Computed values

| Compound | Space group | Method | Result |
|---|---|---|---|
| CsAgTcCl6 | P-31c, no. 163 | r2SCAN+rVV10 | shortest Tc–Cl distance 2.36 Å; shortest Ag–Cl distance 2.73 Å; shortest Cs–Cl distance 3.41 Å |
| RhPtB | Pmn21 | r²SCAN | shortest Rh–B distance 2.10 Å; shortest Pt–B distance 2.15 Å |
| RbKIn2Cl8 | I-4, no. 82 | r2SCAN+rVV10 | shortest In–Cl distance 2.38 Å; shortest K–Cl distance 3.20 Å; shortest Rb–Cl distance 3.26 Å |
| AgInTeSe | R3m, no. 160 | r2SCAN+rVV10 | shortest Ag–Te distance 2.68 Å; shortest Ag–Se distance 2.71 Å; shortest In–Te distance 2.73 Å |
| Sr2AgAu3Ga4 | P-4m2, no. 115 | r²SCAN | shortest Au–Ga distance 2.58 Å; shortest Ag–Ga distance 2.62 Å; shortest Sr–Au distance 3.41 Å |
| Y3Pd8Au | R3m, no. 160 | r²SCAN | nearest-neighbour Pd–Pd distance 2.64 Å; shortest Y–Pd distance 2.95 Å; shortest Pd–Au distance 3.04 Å |
| Rb3Tl3CrCl8 | C2/m | r2SCAN+U+rVV10 | shortest Cr–Cl distance 2.44 Å; shortest Tl–Cl distance 3.15 Å; shortest Rb–Cl distance 3.19 Å |
| KNaCo2Br8 | P1, no. 1 | r2SCAN+U+rVV10 | shortest Co–Br distance 2.31 Å; shortest Na–Br distance 2.94 Å; shortest K–Br distance 3.57 Å |